Computed values

According to DFT (r2SCAN), Sr2Pt3ZnSi4 (#115) has an unscreened intraband plasma energy of 5.01 eV, a smallest principal Drude plasma energy ħω_p of 3.63 eV, an energy of the lowest plasmon mode of 15.84 eV, a plasmonic figure of merit −ε′/ε″ at 633 nm of 0.63, an absorptance averaged over the solar spectrum in the opaque limit of 38 % and a luminous transmittance T_lum for a 10 nm thin film of 38 %.